We ran DD-PBE0 on HSE06 geometries on Ga on As's site next to a vacancy of As in zinc-blende GaAs (F-43m) (charge +2, spin 1/2, about Cs symmetry, nucleus: As with 4 Ga at 2.39 to 2.47 Å, 3.98 Å from the atom with the most spin, mean of 2 alike) (remark: probably depends on the cell's size) and found that its ⁷⁵As NQCC is 36.8 MHz and its Voronoi atomic spin population ρ is 0.015 electrons.